First-principles data

GGA-PBEsol predicts that SrTaNO2 [Pmm2] has a relative energy E_rel (reference: I4/mcm structure) of 23.06 meV per atom.
revTPSS gives InSe [P63mc] (remark: doubtful: it includes the strain energy of another functional's geometry) a relative energy E_rel (reference: I4/mcm structure) of 195.0 meV per atom.
rigid-ion Morse (force field) gives SrSnO3 [Imma] a relative energy E_rel (reference: I4/mcm structure) of -0.12 meV per atom.
SevenNet-l3i5 (machine-learned potential) gives LaAlO₃ [Imma] a relative energy E_rel (reference: I4/mcm structure) of -0.83 meV per atom.
MACE-MPA-0 (machine-learned potential) predicts that CaOsS₃ [Pm-3m] has a relative energy E_rel (reference: I4/mcm structure) of 318.2 meV per atom.
PW91 gives cubic SrHfO3 [Pm-3m] (remark: doubtful: it includes the strain energy of another functional's geometry) a relative energy E_rel (reference: I4/mcm structure) of 28.09 meV per atom.
LAK predicts that ScAlO₃ [Pm-3m] (remark: doubtful: it includes the strain energy of another functional's geometry) has a relative energy E_rel (reference: I4/mcm structure) of 218.9 meV per atom.
WC gives orthorhombic LaScO₃ (remark: doubtful: it includes the strain energy of another functional's geometry) a relative energy E_rel (reference: I4/mcm structure) of -43.11 meV per atom.